Computed values

[PBEsol] In2NP (R3m): density of states within about 0.2 eV of the Fermi level = 0.129 states/eV per atom
[PBEsol] LiAg₉ (No. 47): density of states within about 0.2 eV of the Fermi level = 0.262 states/eV per atom